Simulation summary

compound  symmetry  case  method  density of states within about 0.2 eV of the Fermi level [states/eV per atom]
monoclinic Ta₄Pd₃Au  Pm, #6  +0.5% (100) biaxial strain  DFT (r2SCAN)  0.620